an isolated pair of neutral Y and In atoms, lowest electronic state found, relative to the separate atoms by scalar-relativistic PBE0 (remark: not checked against measurements) -> pair interaction energy at an interatomic distance of 2.2 Å 1.677 eV, pair interaction energy at an interatomic distance of 2.4 Å -0.038 eV, pair interaction energy at an interatomic distance of 2.6 Å -0.931 eV
Cl–As pair (neutral atoms, isolated), lowest electronic state found, relative to the separated-atom limit by scalar-relativistic LDA (remark: not checked against measurements) -> pair interaction energy at an interatomic distance of 0.5 Å 1097.8 eV, pair interaction energy at an interatomic distance of 0.6 Å 599.1 eV, pair interaction energy at an interatomic distance of 0.7 Å 349.8 eV, pair interaction energy at an interatomic distance of 0.8 Å 218.7 eV, pair interaction energy at an interatomic distance of 0.9 Å 142.4 eV, pair interaction energy at an interatomic distance of 1 Å 93.63 eV
Nb–Pt pair (neutral atoms, isolated), lowest electronic state found, relative to the separated-atom limit by scalar-relativistic MP2 (remark: not checked against measurements) -> pair interaction energy at an interatomic distance of 0.35 Å 10719.6 eV, pair interaction energy at an interatomic distance of 0.7 Å 1136.6 eV, pair interaction energy at an interatomic distance of 0.8 Å 671.3 eV, pair interaction energy at an interatomic distance of 0.9 Å 399.0 eV, pair interaction energy at an interatomic distance of 1 Å 240.1 eV
Y–Re pair (neutral atoms, isolated), lowest electronic state found, relative to the separated-atom limit by scalar-relativistic LDA (remark: not checked against measurements) -> pair interaction energy at an interatomic distance of 0.35 Å 9848.7 eV, pair interaction energy at an interatomic distance of 0.4 Å 6763.8 eV, pair interaction energy at an interatomic distance of 0.45 Å 4751.5 eV, pair interaction energy at an interatomic distance of 0.5 Å 3359.1 eV, pair interaction energy at an interatomic distance of 0.6 Å 1766.9 eV, pair interaction energy at an interatomic distance of 0.7 Å 1006.5 eV
Sc–Os pair (neutral atoms, isolated), lowest electronic state found, relative to the separated-atom limit by scalar-relativistic LDA (remark: not checked against measurements) -> pair interaction energy at an interatomic distance of 0.7 Å 647.0 eV, pair interaction energy at an interatomic distance of 0.8 Å 370.3 eV, pair interaction energy at an interatomic distance of 0.9 Å 214.9 eV
Ga–Ag pair (neutral atoms, isolated), lowest electronic state found, relative to the separated-atom limit by scalar-relativistic LDA (remark: not checked against measurements) -> pair interaction energy at an interatomic distance of 2.2 Å -2.488 eV
an isolated pair of neutral Ti and Xe atoms, lowest electronic state found, relative to the separate atoms by scalar-relativistic MP2 (remark: not checked against measurements) -> pair interaction energy at an interatomic distance of 0.9 Å 276.3 eV, pair interaction energy at an interatomic distance of 1 Å 187.6 eV, pair interaction energy at an interatomic distance of 1.1 Å 126.7 eV, pair interaction energy at an interatomic distance of 1.2 Å 85.93 eV, pair interaction energy at an interatomic distance of 1.3 Å 60.09 eV, pair interaction energy at an interatomic distance of 1.4 Å 42.20 eV
Sc–Lu pair (neutral atoms, isolated), lowest electronic state found, relative to the separated-atom limit by scalar-relativistic LDA (remark: not checked against measurements) -> pair interaction energy at an interatomic distance of 2.2 Å -1.108 eV, pair interaction energy at an interatomic distance of 2.4 Å -1.818 eV
Be–Sr pair (neutral atoms, isolated), lowest electronic state found, relative to the separated-atom limit by scalar-relativistic PBE0 (remark: not checked against measurements) -> pair interaction energy at an interatomic distance of 0.35 Å 960.2 eV, pair interaction energy at an interatomic distance of 0.4 Å 691.4 eV, pair interaction energy at an interatomic distance of 0.45 Å 505.9 eV, pair interaction energy at an interatomic distance of 0.5 Å 377.9 eV, pair interaction energy at an interatomic distance of 0.6 Å 224.9 eV, pair interaction energy at an interatomic distance of 0.7 Å 143.4 eV
F–Sn pair (neutral atoms, isolated), lowest electronic state found, relative to the separated-atom limit by scalar-relativistic LDA (remark: not checked against measurements) -> pair interaction energy at an interatomic distance of 0.2 Å 8299.4 eV, pair interaction energy at an interatomic distance of 0.25 Å 5106.9 eV, pair interaction energy at an interatomic distance of 0.3 Å 3349.6 eV, pair interaction energy at an interatomic distance of 0.35 Å 2325.1 eV, pair interaction energy at an interatomic distance of 0.4 Å 1674.6 eV, pair interaction energy at an interatomic distance of 0.45 Å 1219.6 eV
an isolated pair of neutral Co and Hg atoms, lowest electronic state found, relative to the separate atoms by scalar-relativistic PBE0 (remark: not checked against measurements) -> pair interaction energy at an interatomic distance of 0.35 Å 7676.8 eV, pair interaction energy at an interatomic distance of 0.4 Å 5219.6 eV, pair interaction energy at an interatomic distance of 0.45 Å 3677.3 eV, pair interaction energy at an interatomic distance of 0.5 Å 2655.4 eV, pair interaction energy at an interatomic distance of 0.6 Å 1417.4 eV, pair interaction energy at an interatomic distance of 0.7 Å 780.4 eV
Na–Ca pair (neutral atoms, isolated), lowest electronic state found, relative to the separated-atom limit by scalar-relativistic Hartree-Fock (remark: not checked against measurements) -> pair interaction energy at an interatomic distance of 0.125 Å 11020.7 eV, pair interaction energy at an interatomic distance of 0.15 Å 8057.5 eV, pair interaction energy at an interatomic distance of 0.2 Å 4662.6 eV, pair interaction energy at an interatomic distance of 0.25 Å 2924.9 eV, pair interaction energy at an interatomic distance of 0.3 Å 1968.5 eV, pair interaction energy at an interatomic distance of 0.35 Å 1407.1 eV
Ar–Rh pair (neutral atoms, isolated), lowest electronic state found, relative to the separated-atom limit by scalar-relativistic LDA (remark: not checked against measurements) -> pair interaction energy at an interatomic distance of 2 Å -0.110 eV, pair interaction energy at an interatomic distance of 2.2 Å -0.594 eV, pair interaction energy at an interatomic distance of 2.4 Å -0.591 eV, pair interaction energy at an interatomic distance of 2.6 Å -0.454 eV, pair interaction energy at an interatomic distance of 2.8 Å -0.328 eV, pair interaction energy at an interatomic distance of 3 Å -0.173 eV
Ne–Bi pair (neutral atoms, isolated), lowest electronic state found, relative to the separated-atom limit by scalar-relativistic r2SCAN (remark: not checked against measurements; lacks spin-orbit coupling, which matters here) -> pair interaction energy at an interatomic distance of 2.6 Å 0.431 eV, pair interaction energy at an interatomic distance of 2.8 Å 0.224 eV, pair interaction energy at an interatomic distance of 3 Å 0.111 eV, pair interaction energy at an interatomic distance of 3.25 Å 0.042 eV, pair interaction energy at an interatomic distance of 3.5 Å 0.012 eV
Ne–Os pair (neutral atoms, isolated), lowest electronic state found, relative to the separated-atom limit by scalar-relativistic Hartree-Fock (remark: not checked against measurements; lacks spin-orbit coupling, which matters here) -> pair interaction energy at an interatomic distance of 2.6 Å 0.402 eV, pair interaction energy at an interatomic distance of 2.8 Å 0.250 eV, pair interaction energy at an interatomic distance of 3 Å 0.154 eV
H–Al pair (neutral atoms, isolated), lowest electronic state found, relative to the separated-atom limit by scalar-relativistic ωB97M-V (remark: not checked against measurements) -> pair interaction energy at an interatomic distance of 0.05 Å 2741.2 eV, pair interaction energy at an interatomic distance of 0.07 Å 1769.1 eV, pair interaction energy at an interatomic distance of 0.1 Å 1072.7 eV, pair interaction energy at an interatomic distance of 0.125 Å 762.3 eV, pair interaction energy at an interatomic distance of 0.15 Å 564.2 eV, pair interaction energy at an interatomic distance of 0.2 Å 335.5 eV
Zr–Os pair (neutral atoms, isolated), lowest electronic state found, relative to the separated-atom limit by scalar-relativistic PBE0 (remark: not checked against measurements) -> pair interaction energy at an interatomic distance of 0.35 Å 10218.7 eV, pair interaction energy at an interatomic distance of 0.4 Å 7019.4 eV, pair interaction energy at an interatomic distance of 0.45 Å 4920.3 eV, pair interaction energy at an interatomic distance of 0.5 Å 3472.2 eV, pair interaction energy at an interatomic distance of 0.6 Å 1843.7 eV, pair interaction energy at an interatomic distance of 0.7 Å 1056.8 eV
an isolated pair of neutral O and Pt atoms, lowest electronic state found, relative to the separate atoms by scalar-relativistic PBE0 (remark: not checked against measurements; lacks spin-orbit coupling, which matters here) -> pair interaction energy at an interatomic distance of 1.4 Å 0.032 eV, pair interaction energy at an interatomic distance of 1.5 Å -2.585 eV
Cu–Rh pair (neutral atoms, isolated), lowest electronic state found, relative to the separated-atom limit by scalar-relativistic PBE0 (remark: not checked against measurements) -> pair interaction energy at an interatomic distance of 0.3 Å 8261.2 eV, pair interaction energy at an interatomic distance of 0.35 Å 5548.6 eV, pair interaction energy at an interatomic distance of 0.4 Å 3841.2 eV, pair interaction energy at an interatomic distance of 0.45 Å 2752.9 eV, pair interaction energy at an interatomic distance of 0.5 Å 2018.7 eV, pair interaction energy at an interatomic distance of 0.6 Å 1051.7 eV
La–Ta pair (neutral atoms, isolated), lowest electronic state found, relative to the separated-atom limit by scalar-relativistic r2SCAN (remark: not checked against measurements) -> pair interaction energy at an interatomic distance of 0.9 Å 481.5 eV, pair interaction energy at an interatomic distance of 1 Å 301.9 eV
Xe–Os pair (neutral atoms, isolated), lowest electronic state found, relative to the separated-atom limit by scalar-relativistic ωB97M-V (remark: not checked against measurements; lacks spin-orbit coupling, which matters here) -> pair interaction energy at an interatomic distance of 1.2 Å 140.9 eV, pair interaction energy at an interatomic distance of 1.3 Å 93.10 eV, pair interaction energy at an interatomic distance of 1.4 Å 61.33 eV, pair interaction energy at an interatomic distance of 1.5 Å 40.66 eV, pair interaction energy at an interatomic distance of 1.6 Å 27.12 eV, pair interaction energy at an interatomic distance of 1.8 Å 11.91 eV
As–Rb pair (neutral atoms, isolated), lowest electronic state found, relative to the separated-atom limit by scalar-relativistic PBE0 (remark: not checked against measurements) -> pair interaction energy at an interatomic distance of 2.2 Å 1.526 eV, pair interaction energy at an interatomic distance of 2.4 Å 0.276 eV, pair interaction energy at an interatomic distance of 2.6 Å -0.476 eV, pair interaction energy at an interatomic distance of 2.8 Å -0.868 eV
an isolated pair of neutral Se and Au atoms, lowest electronic state found, relative to the separate atoms by scalar-relativistic Hartree-Fock (remark: not checked against measurements) -> pair interaction energy at an interatomic distance of 0.8 Å 578.4 eV, pair interaction energy at an interatomic distance of 0.9 Å 357.5 eV, pair interaction energy at an interatomic distance of 1 Å 222.7 eV, pair interaction energy at an interatomic distance of 1.1 Å 139.1 eV, pair interaction energy at an interatomic distance of 1.2 Å 87.37 eV, pair interaction energy at an interatomic distance of 1.3 Å 55.21 eV
Be–W pair (neutral atoms, isolated), lowest electronic state found, relative to the separated-atom limit by scalar-relativistic r2SCAN (remark: not checked against measurements) -> pair interaction energy at an interatomic distance of 0.15 Å 8738.7 eV, pair interaction energy at an interatomic distance of 0.2 Å 4815.7 eV, pair interaction energy at an interatomic distance of 0.25 Å 2922.5 eV, pair interaction energy at an interatomic distance of 0.3 Å 1906.6 eV, pair interaction energy at an interatomic distance of 0.35 Å 1299.5 eV, pair interaction energy at an interatomic distance of 0.4 Å 908.8 eV